Calculated properties

Crystal  Symmetry  Method  Longitudinal velocity of sound [km s⁻¹]  Transverse speed of sound [km s⁻¹]  Characteristic Debye temperature Θ [K]  experiment
zinc-blende CdS  F-43m  vdW-DF2  3.93  1.88  205  CdS (hexagonal, P63mc): Debye temperature = 215 K; CdS (hexagonal, class 6mm, P63mc): transverse speed of sound = 1800 m/s, or 1.8 km/s (piezoelectrically stiffened shear mode v4D); CdS (hexagonal, point group 6mm, P63mc): longitudinal speed of sound = 4500 m/s (single crystal, extensional mode)